First-principles data

We ran HSE06+D3 on rock-salt lithium bromide and found that its high-frequency dielectric constant is 3.38. As measured, it has an electronic permittivity of 3.2 (table mostly at 300 K).
When ZnTa2O6 (space group P42/mnm) is calculated with DFT-LDA, the high-frequency dielectric constant is 5.69.
We ran RPBE on wurtzite cadmium sulfide and found that its high-frequency dielectric constant is 5.88. In the lab, it shows an electronic permittivity of 5.2 (wurtzite, 298 K).
When geikielite (magnesium titanate) is calculated with r2SCAN+D3, the high-frequency dielectric constant is 4.38.
We ran RPBE on orthorhombic antimony selenide (remark: it relaxed far from the starting structure) and found that its high-frequency dielectric constant is 9.09. Measurements on it find an electronic permittivity of 13.7 (along a, 300 K, infrared reflectance).
When tremolite Ca2Mg5Si8O24H2 is calculated with DFT (PBE), the high-frequency dielectric constant is 2.74.
We ran DFT (PBEsol) on BaMnO3 (space group P63mc) (on the r2SCAN+U structure) (remark: on the structure from r²SCAN+U) and found that its high-frequency dielectric constant is 5.89.
We ran B3LYP on CuCaP2O7 (space group P2_1/c) and found that its high-frequency dielectric constant is 2.81.
When zinc-blende copper(I) chloride (space group F-43m) is calculated with PBE0, the high-frequency dielectric constant is 3.63. When it is measured, the electronic permittivity is 3.57 (square of refractive index).
When alpha-GeSe (space group Pnma) is calculated with revPBE+D3 (remark: D3 may have made this false), the high-frequency dielectric constant is 16.2.
When tetragonal lead tungstate is calculated with B3LYP, the high-frequency dielectric constant is 4.16. In the lab, it shows an electronic permittivity of 4.3 (single crystal, in the basal plane, 293 K, infrared reflectivity oscillator fit).
When CaTe2O5 (space group P2_1/c) is calculated with DFT (PBEsol), the high-frequency dielectric constant is 3.92.